{"formula": "FeMnSn₄", "sg": "I422, #97", "xc": "r²SCAN", "calculated density [g/cm³]": 8.10, "energy relative to the most stable decomposition products [meV atom⁻¹]": 88, "cohesive energy [eV atom⁻¹]": 3.42, "D(EF) [per eV per atom]": 0.46}
{"formula": "As₃Ca₂CuZn₂", "sg": "P6₃/mmc, #194", "xc": "r²SCAN", "computed energy band gap [eV]": 0.36}
{"formula": "TlNbO4", "sg": "P2/c", "xc": "HSE06", "computed smallest valence-to-conduction band separation at the same k-point [eV]": 3.68}
{"formula": "FeNiSi", "sg": "Pnma", "case": "(101) surface", "xc": "r²SCAN", "vacuum work function [eV]": 4.55}
{"formula": "AlHf₂ (3 1 2) surface", "sg": "I4/mcm, #140", "xc": "r²SCAN", "surface energy σ [J m-2]": 2.01}
{"formula": "CrO₄Ti", "sg": "Cmmm, #65", "xc": "r2SCAN+U", "largest local moment [μ_B]": 1.94, "saturation magnetisation μ_0M_s [T]": 0.39, "magnitude of the spin polarisation of the Fermi-level density of states [%]": 100, "magnetic energy difference ΔE = E_other − EFM (lowest-energy other order) [meV per magnetic atom]": 28}
{"formula": "Bi₄In₄K₃", "sg": "Immm, #71", "xc": "r2SCAN+rVV10, for its lowest face", "E_surf [J m-2]": 0.35, "work function [eV]": 2.71}
{"formula": "BaF₆Se", "sg": "P1, #1", "xc": "r²SCAN", "mean atomic volume [Å3/atom]": 15.0}
{"formula": "HfTi₂ (202̄1) surface", "sg": "P6/mmm, #191", "xc": "r²SCAN", "vacuum work function [eV]": 3.30}
{"formula": "Mg8PdPt2", "sg": "Immm", "xc": "r²SCAN", "computed energy band gap [eV]": 0.00}
{"formula": "Cu₄LiZr", "sg": "F4̄3m, #216", "xc": "r²SCAN", "formation energy from the elements [eV atom⁻¹]": -0.10}
{"formula": "orthorhombic SrSnO3", "sg": "Pnma", "xc": "PBEsol", "calculated density [g/cm³]": 6.39, "energy relative to the most stable decomposition products [meV atom⁻¹]": -27, "expt.": "density 6.434 g/cm³ (perovskite, from unit-cell volume)"}
{"formula": "MnRh₂Se₄", "sg": "C2/m, #12", "xc": "r2SCAN+rVV10", "mean atomic volume [Å3/atom]": 19.4}
{"formula": "orthorhombic strontium digermanide", "xc": "HSE06", "computed energy band gap [eV]": 0.80}
{"formula": "AgGaSTe (0 1 0) surface", "sg": "Cc, #9", "xc": "r2SCAN+rVV10", "surface energy σ [J m-2]": 0.44}
{"formula": "Cu2Mg28GaAlO32", "sg": "Cmmm", "xc": "r²SCAN", "ion-clamped dielectric constant (r²SCAN)": 3.27}
{"formula": "Ru₄ScTaTi₂", "sg": "P4/mmm, #123", "xc": "r²SCAN", "mean atomic volume [Å3/atom]": 15.2}
{"formula": "InO₆Y₃", "sg": "P1, #1", "xc": "r²SCAN", "calculated density [g/cm³]": 5.47, "energy relative to the most stable decomposition products [meV atom⁻¹]": 26, "cohesive energy [eV atom⁻¹]": 6.52}
{"formula": "Co₄Fe₃Si", "sg": "I4̄m2, #119", "xc": "r²SCAN", "G-modulus [GPa]": 90, "elastic modulus [GPa]": 234}
{"formula": "Cu₂KNbS₄", "sg": "Ama2, #40", "xc": "an optimally tuned hybrid (PBE-based, with a spin-orbit correction)", "computed smallest vertical gap minus fundamental gap at the optimally tuned hybrid level [eV]": 0.03}
{"formula": "Pt₂Se₃", "sg": "R3̄m, #166", "xc": "r2SCAN+rVV10", "G-modulus [GPa]": 35, "elastic modulus [GPa]": 87}
{"formula": "CdK₆O₄", "sg": "P6₃mc, #186", "xc": "r2SCAN+rVV10", "calculated density [g/cm³]": 3.24, "energy relative to the most stable decomposition products [meV atom⁻¹]": -35, "cohesive energy [eV atom⁻¹]": 2.97}
{"formula": "AgLa₃N", "sg": "Pnma, #62", "case": "elements: metals", "xc": "r²SCAN", "lowest energy change on exchanging the positions of two dissimilar atoms [eV]": 2.14}
{"formula": "BaGaN", "sg": "Cmcm, #63", "xc": "HSE06", "calculated density [g/cm³]": 5.38, "energy relative to the most stable decomposition products [meV atom⁻¹]": 70}